{"compound": "hexagonal NbSe₂ (0001)/monoclinic TaAs₂ (101̄) interface, lattice match 2", "method": "r2SCAN+rVV10", "work of separation per unit area [J/m²]": 0.381, "minimum distance across the interface d_min [Å]": 2.69, "interfacial contact potential [eV]": 0.656}